{"compound": "Sc5MnPd4", "space_group": "No. 123", "system": "spins alternating (100) planes", "method": "MS0", "net magnetization [μ_B/atom]": 0.00}